{"compound": "zinc-blende AlP", "space_group": "F-43m, #216", "system": "-4.5% uniaxial strain along [110]", "method": "GFN1-xTB (tight binding)", "strain energy [meV/atom]": 15.19, "axial stress under uniaxial loading (tensile positive) [GPa]": -5.184}
{"compound": "BP", "space_group": "P63/mmc, #194", "system": "+0.5% uniaxial strain along [1-100]", "method": "rev-vdW-DF2", "strain energy [meV/atom]": 0.455, "axial stress under uniaxial loading (tensile positive) [GPa]": 1.895}
{"compound": "wurtzite InAs", "space_group": "P63mc, #186", "system": "-4.5% biaxial strain in the (0001) plane, other dimensions held", "method": "PET-OMAD-S (machine-learned potential)", "strain energy [meV/atom]": 50.82, "half-trace of the in-plane stress tensor (compression negative) [GPa]": -7.111}
{"compound": "cubic CsPbCl3", "space_group": "Pm-3m", "system": "+1.6% biaxial strain in the (001) plane, other dimensions held", "method": "GGA-PBE", "strain energy [meV/atom]": 2.894, "half-trace of the in-plane stress tensor (compression negative) [GPa]": 0.833}